α-quartz SiO2 (P3221), Ga on Si's site next to interstitial H, in its lowest form at each charge
functional: HSEsol
remark: not checked against measurements
(+/0) defect level above the top of the valence band: 0.18 eV
shift per unit pressure of the (+1/0) defect level measured from the valence band edge, ET − EV: 20 meV/GPa
∂(E_CBM − ε(+1/0))/∂P: 84 meV/GPa